When interstitial B in monoclinic HfO2 [P21/c] (charge -1, C1 symmetry) is calculated with r2SCAN meta-GGA, the boron–oxygen bond distance in the defect center is 1.404 Å and the total spin magnetic moment is 0 Bohr magnetons.